1. the sublimation In2(C2H6NO)2(Me)4(s) → In2(C2H6NO)2(Me)4(g) (C2H6NO has SMILES CN(C)[O-]), molecular crystal, space group P21/c, 2 formula units per primitive cell, hypothetical packing copied from the Ga analogue: r2SCAN-D4//rev-vdW-DF2 (remark: the same calculation in rev-vdW-DF2 missed its lab check on differences between like compounds; the real compound may be bridged, and far less volatile) static-lattice sublimation energy 101.6 kJ/mol, enthalpy change on sublimation at 298 K 96.8 kJ/mol, D4 vdW part of the vibrationless sublimation energy 59.9 kJ/mol
2. solid Al(C9H15N2)(Me)2 (C9H15N2 has SMILES CC(C)(C)NCc1ccc[n-]1), molecular crystal, space group P21/c, 4 formula units per primitive cell: r2SCAN+rVV10//rev-vdW-DF2 (remark: the same calculation in rev-vdW-DF2 missed its lab check on differences between like compounds) static-lattice sublimation energy 120.8 kJ/mol, sublimation enthalpy at 298 K from the static energy with a −2RT correction 115.8 kJ/mol
3. sublimation Ti2(C6H15NSi)2(NMe2)4(s) → Ti2(C6H15NSi)2(NMe2)4(g) (C6H15NSi has SMILES CC(C)(C)[Si](C)(C)[N-2]), molecular crystal, space group P21/c, 2 formula units per primitive cell: r2SCAN+rVV10//rev-vdW-DF2 (remark: the same calculation in rev-vdW-DF2 missed its lab check on differences between like compounds) static-lattice sublimation energy 156.4 kJ/mol, enthalpy change on sublimation at 298 K 153.4 kJ/mol
4. solid C9H27B3N6 (SMILES CN(C)B1N(C)B(N(C)C)N(C)B(N(C)C)N1C), molecular crystal, space group P-1, 2 formula units per primitive cell: rev-vdW-DF2 (remark: this method missed its lab check on differences between like compounds; this functional's sublimation energies depend on the pseudopotentials) static-lattice sublimation energy 119.6 kJ/mol, sublimation enthalpy at 298 K from the static energy with a −2RT correction 114.6 kJ/mol, E$_{coh}$ (relative to isolated molecules at the in-crystal geometry) 121.9 kJ/mol, energy change on relaxing an isolated molecule from its crystal geometry -2.3 kJ/mol
5. solid In(iPr-amd)2Cl, molecular crystal, space group C2/c, 2 formula units per primitive cell: r2SCAN-D4//rev-vdW-DF2 (remark: the same calculation in rev-vdW-DF2 missed its lab check on differences between like compounds) static-lattice sublimation energy 129.1 kJ/mol, enthalpy change on sublimation at 298 K 125.6 kJ/mol, D4 vdW part of the vibrationless sublimation energy 81.3 kJ/mol
6. sublimation Ti2(C4H11N)4(NtBu)2Cl4(s) → Ti2(C4H11N)4(NtBu)2Cl4(g) (C4H11N has SMILES CC(C)(C)N), molecular crystal, space group P21/c, 2 formula units per primitive cell: PBE0-D4//rev-vdW-DF2 (remark: the same calculation in rev-vdW-DF2 missed its lab check on differences between like compounds) static-lattice sublimation energy 176.4 kJ/mol, sublimation enthalpy at 298 K from the static energy with a −2RT correction 171.5 kJ/mol, D4 vdW part of the vibrationless sublimation energy 181.7 kJ/mol
7. solid Mg(C8H21N2Si)2 (C8H21N2Si has SMILES CN(C)CCC[N-][Si](C)(C)C), molecular crystal, space group P-1, 4 formula units per primitive cell: rev-vdW-DF2 (remark: this method missed its lab check on differences between like compounds; this functional's sublimation energies depend on the pseudopotentials) static-lattice sublimation energy 126.9 kJ/mol, sublimation enthalpy at 298 K from the static energy with a −2RT correction 121.9 kJ/mol, E$_{coh}$ (relative to isolated molecules at the in-crystal geometry) 133.9 kJ/mol, energy change on relaxing an isolated molecule from its crystal geometry -7.0 kJ/mol
8. solid Ti(C17H29)(C7H7) (C17H29 has SMILES CC(C)c1c[c-](C(C)C)c(C(C)C)c1C(C)C, C7H7 has SMILES C1=CC=C[CH-]C=C1), molecular crystal, space group P21/c, 4 formula units per primitive cell, hypothetical packing copied from the Zr analogue: PBE0-D4//rev-vdW-DF2 (remark: the same calculation in rev-vdW-DF2 missed its lab check on differences between like compounds) static-lattice sublimation energy 108.4 kJ/mol, sublimation enthalpy at 298 K from the static energy with a −2RT correction 103.4 kJ/mol, D4 vdW part of the vibrationless sublimation energy 124.9 kJ/mol
9. the sublimation Ga2(C7H17N2O)2(Me)4(s) → Ga2(C7H17N2O)2(Me)4(g) (C7H17N2O has SMILES CN(C)CC([O-])CN(C)C), molecular crystal, space group P-1, 1 formula unit per primitive cell, hypothetical packing copied from the In analogue, an ordered model of a disordered crystal: r2SCAN+rVV10//rev-vdW-DF2 (remark: the same calculation in rev-vdW-DF2 missed its lab check on differences between like compounds) static-lattice sublimation energy 149.3 kJ/mol, sublimation enthalpy at 298 K from the static energy with a −2RT correction 144.4 kJ/mol
10. solid C10H24Cl2N6Si (SMILES CN(C)C(=N[Si](Cl)(Cl)N=C(N(C)C)N(C)C)N(C)C), molecular crystal, space group P21/c, 4 formula units per primitive cell, hypothetical packing copied from the Ge analogue: r2SCAN+rVV10//rev-vdW-DF2 (remark: the same calculation in rev-vdW-DF2 missed its lab check on differences between like compounds) static-lattice sublimation energy 141.9 kJ/mol, sublimation enthalpy at 298 K from the static energy with a −2RT correction 137.0 kJ/mol
11. Sc(acac)3 crystal, molecular crystal, space group Pbca, 8 formula units per primitive cell, hypothetical packing copied from the V analogue: PBE0-D4//rev-vdW-DF2 (remark: the same calculation in rev-vdW-DF2 missed its lab check on differences between like compounds) static-lattice sublimation energy 130.5 kJ/mol, enthalpy change on sublimation at 298 K 125.2 kJ/mol, D4 vdW part of the vibrationless sublimation energy 137.5 kJ/mol
12. sublimation 1/2 Al2(OtBu)6(s) → AlC12H27O3(g), molecular crystal, space group P-1, 1 formula unit per primitive cell, hypothetical packing copied from the In analogue, an ordered model of a disordered crystal: PBE0-D4//rev-vdW-DF2 (remark: the same calculation in rev-vdW-DF2 missed its lab check on differences between like compounds) static-lattice sublimation energy 198.9 kJ/mol, enthalpy change on sublimation at 298 K 194.6 kJ/mol
13. solid Ru(C4H6)(CO)3 (C4H6 has SMILES C=CC=C), molecular crystal, space group Pnma, 4 formula units per primitive cell, hypothetical packing copied from the Fe analogue: PBE0-D4//rev-vdW-DF2 (remark: the same calculation in rev-vdW-DF2 missed its lab check on differences between like compounds) static-lattice sublimation energy 65.3 kJ/mol, enthalpy change on sublimation at 298 K 59.9 kJ/mol, D4 vdW part of the vibrationless sublimation energy 69.2 kJ/mol
14. solid Zn(tmeda)ICl, molecular crystal, space group C2/c, 4 formula units per primitive cell: PBE0-D4//rev-vdW-DF2 (remark: the same calculation in rev-vdW-DF2 missed its lab check on differences between like compounds) static-lattice sublimation energy 125.1 kJ/mol, sublimation enthalpy at 298 K from the static energy with a −2RT correction 120.1 kJ/mol, D4 vdW part of the vibrationless sublimation energy 83.8 kJ/mol
15. sublimation 1/2 Mo2(iPr-amd)2(OAc)2(s) → MoC10H20N2O2(g), molecular crystal, space group P-1, 1 formula unit per primitive cell: PBE0-D4//rev-vdW-DF2 (remark: the same calculation in rev-vdW-DF2 missed its lab check on differences between like compounds) static-lattice sublimation energy 302.5 kJ/mol, sublimation enthalpy at 298 K from the static energy with a −2RT correction 297.5 kJ/mol
16. solid Ga(py)Cl2H, molecular crystal, space group P-1, 4 formula units per primitive cell: r2SCAN-D4//rev-vdW-DF2 (remark: the same calculation in rev-vdW-DF2 missed its lab check on differences between like compounds) static-lattice sublimation energy 108.0 kJ/mol, sublimation enthalpy at 298 K from the static energy with a −2RT correction 103.1 kJ/mol, D4 vdW part of the vibrationless sublimation energy 47.1 kJ/mol